First-principles data

- Hf4PdCu [Cmmm, #65], (010) surface plane: DFT-r2SCAN surface energy per unit area 1.8 J/m^2